Calculated properties

Q: What does GGA-PBEsol give for LiAgAlInS4 in I-4 (+0.75% shear strain between [001] and [100])?
A: The electron effective mass m* is 0.26 m_0.

Task: estimate the DFT-LDA result for Hf₂VS₂Se₄ in P3̄m1, No. 164.
Answer: average DOS within approximately ±0.2 eV of the Fermi level 0.264 states/eV per atom, spin polarization ratio near the Fermi energy 65.14 % and largest on-site spin moment 1.125 Bohr magnetons

Q: What does PET-OMat-S (machine-learned potential) give for Pt₅Ni₄Ag in P4/mmm, No. 123?
A: The formation energy per atom is -0.07 eV per atom.

Task: estimate the DFT-LDA result for Ru2CuAl in P4/mmm.
Answer: frequency of the lowest Γ-point optical mode (negative values denote imaginary frequencies) 51.98 1/cm

Task: estimate the GAM result for PtB₂SiO₆ in R3̄, No. 148.
Answer: V/N 9.4 Å3/atom

Task: estimate the r²SCAN result for V₂Re₇ in P3̄m1, No. 164 (ε_biax = -0.8% in the (0001) plane).
Answer: a-axis lattice constant 4.302 angstrom, lattice parameter c 8.012 angstrom, ρ 18.17 g/cc, ⟨d_NN⟩ 2.604 angstrom, minimum first-shell distance around V 2.579 angstrom and d_max from V to its first coordination shell 2.678 angstrom

Task: estimate the GGA-PBEsol result for Mn2Pd4InAs in R-3m.
Answer: formation energy per atom -0.28 eV per atom

Task: estimate the r²SCAN result for Ta₅Au in C2/m, No. 12.
Answer: V/N 17.8 Å3/atom

Task: estimate the GGA-PBEsol result for LiO in P6₃/mmc, No. 194 (B4-type starting model).
Answer: formation energy per atom -0.92 eV per atom
As measured, Li2O2 (hexagonal, P63/mmc) has a formation enthalpy of -632.62 kJ/mol, or -1.6392 eV/atom (298 K).

Q: What does r2SCAN+D3(BJ) give for Ga₂TeS in R3m, No. 160 (-3% [11̄00] uniaxial strain)?
A: The strain energy is 6.436 meV atom⁻¹ and the stress along the uniaxial loading direction (positive for tension) is -2.617 GPa.

Q: What does PET-MAD-S 1.6 (machine-learned potential) give for Au₂Cu₃ in I4/mmm, No. 139?
A: The formation energy per atom is -0.03 eV per atom.

Task: estimate the r²SCAN result for Sr₂CoWO₆ in Fm3̄m, No. 225.
Answer: ρ 6.906 g/cc, ⟨d_NN⟩ 2.109 angstrom, a-axis lattice constant 7.907 angstrom and mean distance d_avg of the 12 nearest atoms from the Sr site 2.796 angstrom